DFT results

[RPBE ΔSCF on r2SCAN+rVV10 geometries] clean (010) face of orthorhombic NiSi (Pnma, shortest axis b), surface Ni atom (bonded to 4 Si, and to Hf of the adsorbate; 0.1 Å below the adsorbate-free surface's top heavy atom) beside intact adsorbed Hf(NMe2)4, coverage 0.44 × 10¹⁴ cm⁻² (remark: its lab check passed, but had no case like this; the thin slab distorts; the surface is metastable, as it has a lower form; partly dissociated, with a bond stretched by over 18%): core-level Ni 2p3/2 binding-energy shift (relative to the substrate's own line) = -0.63 eV